DFT results

Crystal & Symmetry & Case & Method & Remark & Result \\
\hline
SrPt2In2 intermetallic & #12 & - & r2SCAN+SOC & - & near-Fermi-level density of states (DOS, window half-width ≈ 0.2 eV) 0.413 states/eV per atom \\
ruthenium aluminum silicide (Ru2AlSi) & #123 & (110) surface, 6.2 Å film & rVV10 & doubtful & near-Fermi-level density of states (DOS, window half-width ≈ 0.2 eV) 0.703 states/eV per atom \\
titanium tantalum telluride (TiTa2Te4) & #12 & - & r2SCAN meta-GGA & - & near-Fermi-level density of states (DOS, window half-width ≈ 0.2 eV) 0.433 states/eV per atom; spin polarization near the Fermi level 28.52 %; largest local magnetic moment (spin contribution) 1.095 μB \\
MoRu intermetallic & #5 & (100) surface, 10.5 Å film & r2SCAN meta-GGA & - & near-Fermi-level density of states (DOS, window half-width ≈ 0.2 eV) 0.992 states/eV per atom \\